Simulation summary

r2SCAN predicts that a Zn atom (bonded to 4 O; 2.68 Å from the defect) at interstitial H (charge -1; as H on metal; nearest metals In at 1.8 Å, In at 1.9 Å, Zn at 2.7 Å, Zn at 3.0 Å and In at 3.2 Å) in amorphous In-Ga-Zn oxide (In:Ga:Zn = 2:1:1) (remark: such values missed their lab check; a learned potential made the glass; usually not the lowest form at this charge) has a ⁶⁷Zn quadrupole coupling constant (C_Q) of -29.6 MHz and an asymmetry parameter η of the electric field gradient tensor of 0.24. HSE06 gives the oxygen vacancy with adjacent nitrogen substitution (2 N for 2 O) close to the interface of amorphous SiO₂ on amorphous InGaZnO₄ (model 2) (d_int = 3.2 Å (in a-InGaZnO₄, from interface #1)) (remark: one site in one model; shallow levels aren't counted; involves a charge at which two N have bonded as N2 or its anion; the defect moves or rebonds away from this site; a nearby site is lower; a lower state of another sort isn't counted; includes a wider rearrangement of the stack) a stable charge state at the a-InGaZnO₄ VBM of 6 e. RPBE at r2SCAN's lattice predicts that N on O's site next to Si on Al's site in θ-Al2O3 (C2/m) (charge 0, at a 4-fold site of O, Cs symmetry) has a length of the defect's N-Si bond of 1.677 Å. PW6B95-D3(BJ)//ωB97X-D3(BJ) predicts that TaBr₂F₃ + HF → TaBrF₄ + HBr (gas-phase protonolysis) (remark: the same calculation in ωB97M-V missed its lab check on activation energies) has a ΔH‡(298 K) relative to separated reactants on the singlet surface of -8.4 kJ mol⁻¹.